Calculated properties

| Formula | Space group | Case | Theory | Minimum Pt–F interatomic distance in charge state +4 [Å] | Minimum Pt–F interatomic distance in charge state +3 [Å] | Minimum Pt–F interatomic distance in charge state +2 [Å] | Minimum Pt–F interatomic distance in charge state +1 [Å] | Minimum Pt–F interatomic distance in charge state 0 [Å] | Minimum Pt–Mg interatomic distance in charge state -2 [Å] |
|---|---|---|---|---|---|---|---|---|---|
| rutile magnesium difluoride | P4<sub>2</sub>/mnm, No. 136 | Pt interstitial (Pt<sub>i</sub>) | hybrid DFT (HSE06) | 1.91 | 1.94 | 1.93 | 2.00 | 1.98 | 2.41 |